Computed values

tetragonal Al$_{3}$Nb$_{4}$ (#139), +3% biaxial strain in the (001) plane; LDA; electronic DOS in a window of about ±0.2 eV centered on the Fermi energy 0.959 states/eV per atom
tetragonal FeNi$_{3}$ (#139); HSE06; electronic DOS in a window of about ±0.2 eV centered on the Fermi energy 0.301 states/eV per atom; spin polarization near the Fermi level -30.91 %; largest local magnetic moment (spin contribution) 3.457 μB [experiment: FeNi3 (phase not stated): ordered moment = 2.97 μB (for Fe, ordered alloy, order about 0.9 assumed, neutron diffraction)]
tetragonal AgIn$_{3}$N$_{2}$Se$_{2}$ (#115); PBEsol; electronic DOS in a window of about ±0.2 eV centered on the Fermi energy 0.176 states/eV per atom
Fe4Rh (I4/m); WC; electronic DOS in a window of about ±0.2 eV centered on the Fermi energy 0.922 states/eV per atom; spin polarization near the Fermi level 12.24 %; largest local magnetic moment (spin contribution) 2.522 μB